First-principles data

| Crystal | System | Method | Remark | ⁷¹Ga quadrupole coupling constant (C_Q) [MHz] |
|---|---|---|---|---|
| a-InGaZnO₄ cooled at a rate of 270 × 10¹² K/s | Ga atom (bonded to 4 O; 3.63 Å from the defect) at interstitial H (charge -1; as a hydroxyl; nearest metals Zn at 2.5 Å, In at 2.5 Å, In at 2.7 Å, Zn at 2.7 Å and Zn at 2.8 Å) | HSE06 on r2SCAN geometries | such values missed their lab check; a learned potential made the glass; the structure isn't a minimum in HSE06; it may ionize in a larger cell; metals trap two of the electrons, and in HSE06 such forms are almost never as stable as charge +1; includes a lasting rearrangement of the glass | 16.8 |